DFT results

MoFe₃Pt₁₂ intermetallic (P4/mmm, No. 123) was studied in r²SCAN, where its average Bader volume of Mo equals 12.0 Å^3, its average Bader volume of Fe equals 9.6 Å^3 and its average Bader volume of Pt equals 16.3 Å^3.
Within r²SCAN, LaMgAg₂ intermetallic (Amm2, No. 38) is found to have an enthalpy of formation of -0.2 eV atom⁻¹.
Within r²SCAN, potassium cadmium plutonium oxide (K₃Cd₂PuO₆) (C2/m, No. 12) is found to have a magnetic moment of 0.0 μB/atom.
Within r2SCAN+rVV10, TiW₂Se₂S₄ (P3m1, No. 156) is found to have a real part of the dielectric function at 633 nm of 11 and an imaginary part of the dielectric constant at a wavelength of 633 nm of 3.9.
Ba4SiTeI2 (P2/m) was studied in r2SCAN+rVV10, where its absorption cross section per unit volume of a small sphere in water from 400 to 700 nm equals 9.6 μm²/μm³ and its absorption cross section per unit volume of a small sphere in water from 700 to 1350 nm equals 5.1 μm²/μm³.
Within r²SCAN, Y₂MnPd₉ intermetallic (P4/mmm, No. 123) is found to have a G of 51.9 GPa, a tensile modulus of 139 GPa, a ν of 0.34, a density ρ of 10 g/cc, a bulk modulus (K) of 143 GPa and a universal anisotropy index A^U of 0.87.
Within r²SCAN, Sr₃In₃Ga₂ intermetallic (Cmcm, No. 63) is found to have a shortest In–Ga bond length of 2.83 angstrom, a shortest Sr–Ga bond length of 3.38 angstrom and a shortest Sr–In bond length of 3.38 angstrom.
CrPd₃Cu₂ intermetallic (Cmmm, No. 65) was studied in r²SCAN, where its average Bader volume of Cr equals 10.7 Å^3, its average Bader volume of Pd equals 16.3 Å^3 and its average Bader volume of Cu equals 11.3 Å^3.
Within r²SCAN, ScZrNi₂Al₄ intermetallic (Amm2, No. 38) is found to have a real part of the dielectric function at 633 nm of 0.13 and an imaginary part of the dielectric constant at a wavelength of 633 nm of 21.
LaAg₂ intermetallic (Imma, No. 74) was studied in r²SCAN, where its orbital-resolved DOS at EF for La 5d (eV⁻¹ per La atom) equals 1.44, its orbital-resolved DOS at EF for La 4f (eV⁻¹ per La atom) equals 0.16 and its orbital-resolved DOS at EF for Ag 4d (eV⁻¹ per Ag atom) equals 0.043.
rubidium magnesium bismuth arsenide (Rb₂Mg₂BiAs) (P4mm, No. 99) was studied in r2SCAN+rVV10, where its calculated min. direct gap (incl. SOC) equals 0.67 eV.
Mg2AgAuAs2 (Pm) was studied in r²SCAN, where its density of states at the Fermi level with spin-orbit coupling equals 0.05 per eV per atom.